Simulation summary

- hexagonal C (0001)/Sr$_3$GaN$_3$ (0001) interface: r2SCAN+rVV10 with HSE06 band edges (remark: this method failed a lab check: a barrier's change between two metals on one substrate) barrier height Φ$_{Bn}$ 0.796 eV, barrier height Φ$_{Bp}$ 0.625 eV
- monolayer PdS$_2$/NbC (100) interface: r2SCAN+rVV10 with HSE06 band edges (remark: this method failed a lab check: a barrier's change between two contacts, against spectra) barrier height Φ$_{Bn}$ 0.612 eV, barrier height Φ$_{Bp}$ 1.63 eV
- Hf$_2$Ge (112)/TcP$_3$ (100) interface: r2SCAN+rVV10 with HSE06 band edges (remark: this method failed a lab check: a barrier's change between two metals on one substrate) barrier height Φ$_{Bn}$ 0.240 eV, barrier height Φ$_{Bp}$ 0.710 eV
- Nb$_3$B$_4$ (001)/AlN (11$\bar{2}$0) interface, coincidence cell 2: r2SCAN+rVV10 with HSE06 band edges (remark: this method failed a lab check: a barrier's change between two metals on one substrate) barrier height Φ$_{Bn}$ 2.42 eV, barrier height Φ$_{Bp}$ 3.23 eV
- monolayer GaS/Ru (11$\bar{2}$0) interface: r2SCAN+rVV10 with HSE06 band edges (remark: this method failed a lab check: a barrier's change between two contacts, against spectra) barrier height Φ$_{Bn}$ 0.896 eV, barrier height Φ$_{Bp}$ 2.38 eV
- ScB$_{12}$ (110)/GeS (001) interface: r2SCAN+rVV10 with HSE06 band edges (remark: this method failed a lab check: a barrier's change between two metals on one substrate) barrier height Φ$_{Bn}$ 0.787 eV, barrier height Φ$_{Bp}$ 0.902 eV
- Er$_3$Si$_5$/ZnSe (001): r2SCAN with HSE06 band edges (remark: this method failed a lab check: a barrier's change between two contacts on one III–V crystal; this method failed a lab check: a barrier's change between two nitrides or other such compounds on Si or Ge; 4f levels left out) barrier height Φ$_{Bn}$ 1.03 eV, barrier height Φ$_{Bp}$ 1.26 eV
- TaSi2 on CdS(000-1): r2SCAN with HSE06 band edges (remark: this method failed a lab check: a barrier's change between two contacts on one III–V crystal; this method failed a lab check: a barrier's change between two nitrides or other such compounds on Si or Ge) barrier height Φ$_{Bn}$ 0.195 eV, barrier height Φ$_{Bp}$ 1.97 eV
- Cmcm ZrGe2(010) on I-42d CaGeN2(001): r2SCAN+rVV10 with HSE06 band edges (remark: this method failed a lab check: a barrier's change between two metals on one substrate) barrier height Φ$_{Bn}$ 1.78 eV, barrier height Φ$_{Bp}$ 2.23 eV
- Zr/GaP (001): r2SCAN with HSE06 band edges (remark: this method failed a lab check: a barrier's change between two contacts on one III–V crystal; this method failed a lab check: a barrier's change between two nitrides or other such compounds on Si or Ge) barrier height Φ$_{Bn}$ 0.866 eV, barrier height Φ$_{Bp}$ 1.37 eV
- PtSe$_2$ (0001)/tetragonal ZrO$_2$ (101) interface: r2SCAN+rVV10 with HSE06 band edges (remark: this method failed a lab check: a barrier's change between two metals on one substrate) barrier height Φ$_{Bn}$ 2.83 eV, barrier height Φ$_{Bp}$ 2.86 eV
- EuSi2 on SiGe(110): r2SCAN with HSE06 band edges barrier height Φ$_{Bn}$ 0.920 eV, barrier height Φ$_{Bp}$ 0.115 eV
- PtSe$_2$ (0001)/Ge$_2$Sb$_2$Te$_5$ (0001) interface: r2SCAN+rVV10 with HSE06 band edges (remark: this method failed a lab check: a barrier's change between two metals on one substrate) barrier height Φ$_{Bn}$ 0.294 eV, barrier height Φ$_{Bp}$ 0.0389 eV
- monolayer PdSe$_2$/Ca$_2$N interface: r2SCAN+rVV10 with HSE06 band edges (remark: the sheet didn't stay whole; this method failed a lab check: a barrier's change between two contacts, against spectra) barrier height Φ$_{Bn}$ 0.993 eV, barrier height Φ$_{Bp}$ 1.25 eV
- Re/BP (110): r2SCAN with HSE06 band edges (remark: this method failed a lab check: a barrier's change between two contacts on one III–V crystal; this method failed a lab check: a barrier's change between two nitrides or other such compounds on Si or Ge) barrier height Φ$_{Bn}$ 1.17 eV, barrier height Φ$_{Bp}$ 0.772 eV
- CrB (010)/Cu$_2$ZnSnSe$_4$ (100) interface: r2SCAN+rVV10 with HSE06 band edges (remark: this method failed a lab check: a barrier's change between two metals on one substrate) barrier height Φ$_{Bn}$ 0.335 eV, barrier height Φ$_{Bp}$ 0.428 eV